DFT results

We ran r2SCAN on a (100)-oriented surface of Ag4Cu (Cmcm) (film 5.9 angstroms in thickness) and found that its work function is 4.3 eV.

We ran r2SCAN on In4AlP2Sb3 (C2) and found that its formation energy is -0.3 eV/atom.

We ran PBEsol on a neutral missing gold atom (v_Au) (site 3 of 3) in Sr2MgAu4Ge3 (P-4m2) (30-atom supercell, elemental reference states) and found that its formation energy is 1.5 eV.

When Y3Zn9Al2 (C2/m) is calculated with r2SCAN, the density of states within about 0.4 eV of the Fermi level is 0.419 states/eV per atom.

We ran r2SCAN on an antimony dopant on a germanium site (Sb_Ge) (site 4 of 4) in Sn5Ge7 (P-4m2) (1/14 substitution) and found that its density of states within about 0.4 eV of the Fermi level is 0.209 states/eV per atom.

We ran HSE12 on the (001) surface of LiTiSi2O6 (C2/c) (5.0 Å film) and found that its theoretical band gap is 2.5 eV.

We ran r2SCAN on a hafnium dopant on a gallium site (Hf_Ga) in Ga2S2Te (I41md) (1/16 substitution) and found that its substitution energy is 0.0 eV.

We ran r2SCAN on a nickel dopant on a rhodium site (Ni_Rh) in C15 LuRh2 (Fd-3m) (1/16 substitution) and found that its substitution energy is 0.4 eV.